Mg4CdS5 in R3m / r2SCAN / shear elastic modulus 20 GPa / E 54 GPa